First-principles data

- AuFeSc2 (space group P4/mmm), neutral Sc-on-Fe antisite, 32 atoms per supercell, pure elements as reference: MACE-MPA-0 (machine-learned potential) formation energy 1.08 eV
- Pd12AuIn3 (space group P4/mmm), Ge substituting for In (site 2 of 2), 1 in 6: r2SCAN meta-GGA substitution energy 0.64 eV
- Si2As2O (space group Cmc21): DFT (PBEsol) volume 19.8 Å³ per atom
- Y4Cu3Zn (space group P4/mmm): r2SCAN+rVV10 volume 20.9 Å³ per atom